First-principles data

We ran r2SCAN ΔSCF on r2SCAN+rVV10 geometries on a surface Hf atom (bonded to 3 O and 4 F, and to O of the adsorbate; 2.1 Å below the adsorbate-free surface's top heavy atom) beside intact adsorbed CF3COOH on monoclinic HfO₂(1̄11) fluorinated to 18.3 F atoms/nm² (0.76 nm⁻² coverage) (remark: its lab check passed, but had no case like this; the surface is metastable, as it has a lower form; its calibration, in a metal, may not carry over; a bond of the surface opens; less sure for a transition metal in a compound) and found that its core-level Hf 4f7/2 binding energy (from the vacuum level of the adsorbate-free surface, calibrated to one measured line) is 24.88 eV.